Task: estimate the SCAN result for ScInAlGaO6 in Cm (remark: doubtful: it includes the strain energy of another functional's geometry).
Answer: mixing energy relative to In2AlGaO6 and Sc2AlGaO6 in the Cm structure 5.191 meV per atom